Compound, Case, Theory, Remark, log10(k/s⁻¹) from the adsorbed state at 250 °C
bare TiN(100), "reaction GaMe3 → GaMe2* + Me* (GaMe3 = trimethylgallium) at a full inhibitor layer of butanethiol (bound by BuSH → C4H9S* + ½ H2; 5.6 per nm²), less one molecule per cell,, 1.78 nm² cell, gas at 10 Pa", transition-state theory on optB88-vdW//r2SCAN+rVV10, "not checked against measurements; from a constrained structure, not a true saddle; the inhibitors move aside, over an unknown barrier; the reference layer relaxed to a lower form; with estimated vibrations", -1.6
amorphous SiO2 with 4.1 OH per nm², "reaction O-[C6H15Si]* + Ru(EtCp)2 → O-Ru(EtCp)* + [C6H15Si]EtCp (Ru(EtCp)2 = bis(ethylcyclopentadienyl)ruthenium) at a full inhibitor layer of (tert-butyl)(dimethylamino)dimethylsilane (bound by SiMe2(tBu)(NMe2) + H* → SiC6H15* + C2H7N; 2.1 per nm²), 1.45 nm² cell, gas at 10 Pa", transition-state theory on optB88-vdW//r2SCAN+rVV10, "not checked against measurements; from a constrained structure, not a true saddle; one patch of a glass that a learned potential made; the slab has a lower form; with estimated vibrations", -48.6
amorphous HfO2 surface with an OH density of 6.7 nm⁻², "reaction Ge2H6 → GeH3* + GeH3*, 10 Pa gas pressure, 1.19 nm² cell", transition-state theory on rev-vdW-DF2//r2SCAN+rVV10, this method missed its lab check on sticking probabilities; a lower path may exist; one patch of a glass that a learned potential made; with estimated vibrations, 1.5
amorphous MoO3 with 4.1 OH per nm² (a model of molybdenum's native oxide), "reaction [C5H5N]* + Ru(tmm)(CO)3 → [C5H5N]Ru(tmm)(CO)2* + CO (Ru(tmm)(CO)3 = tricarbonyl(trimethylenemethane)ruthenium) at a full inhibitor layer of pyridine (bound by pyridine → C5H4N* + H*; 2.0 per nm²), 1.46 nm² cell, gas at 10 Pa", transition-state theory on HSE06-D3(BJ)//r2SCAN+rVV10, "not checked against measurements; a structure isn't fully relaxed; from a constrained structure, not a true saddle; one patch of a glass that a learned potential made; with estimated vibrations", -9.9